We ran r2SCAN+rVV10 on RbAgO (110) (I4/mmm) on CaWO4 (001) (I4_1/a) and found that its work of separation is 0.420 J/m², its shortest distance across is 2.37 Å and its interface dipole is -2.04 eV. We ran r2SCAN+rVV10 on XeF3 (010) (P2_1/c) on NbFeSb (110) (F-43m) and found that its work of separation is 3.90 J/m², its shortest distance across is 1.88 Å and its interface dipole is 3.02 eV. When CaAg (001) (Cmcm) on BaNbO3 (100) (Pm-3m) is calculated with r2SCAN+rVV10, the work of separation is 1.68 J/m², the shortest distance across is 2.38 Å and the contact potential is 0.657 eV. When GeTe (111) (Fm-3m) on InP (111)B (F-43m), fit 3 is calculated with r2SCAN+rVV10, the work of separation is 0.914 J/m², the shortest distance across is 2.38 Å and the interface dipole is -0.0703 eV. When Ca2Al2O5 (010) (Ima2) on FeAs2 (010) (Pnnm) is calculated with r2SCAN+rVV10, the work of separation is 1.09 J/m², the shortest distance across is 2.12 Å and the interface dipole is -0.294 eV. When Ag (100) (Fm-3m) on Sr2Ta2O7 (010) (Cmcm), fit 2 is calculated with r2SCAN+rVV10 (remark: this method failed a lab check: work of separation), the work of separation is 0.619 J/m². We ran r2SCAN+rVV10 on Pnma SrSnO3(010) on I4/mmm Sr2TiO4(001) and found that its work of separation is 2.88 J/m², its shortest distance across is 2.09 Å and its interface dipole is 2.28 eV. We ran r2SCAN+rVV10 on R-3m HgIn(01-12) on Fm-3m Cu(110) and found that its work of separation is 2.24 J/m², its shortest distance across is 2.63 Å and its contact potential is -0.549 eV. We ran r2SCAN+rVV10 on ScAuSn (110) (F-43m) on TiO2 (110) (P4_2/mnm) and found that its work of separation is 1.72 J/m², its shortest distance across is 1.94 Å and its interface dipole is -0.650 eV. We ran r2SCAN+rVV10 on F-43m ZnSe(100) on Cmcm BaZnOS(010) and found that its work of separation is 0.548 J/m², its shortest distance across is 2.36 Å and its interface dipole is 0.810 eV. We ran r2SCAN+rVV10 on Rh (110) (Fm-3m) on Nb3Te4 (10-10) (P6_3/m) and found that its work of separation is 2.99 J/m², its shortest distance across is 2.59 Å and its contact potential is 0.863 eV. When Ta2Te3 (20-1) (C2/m) on BiOF (001) (P4/nmm) is calculated with r2SCAN+rVV10 (remark: this method failed a lab check: work of separation), the work of separation is 0.305 J/m².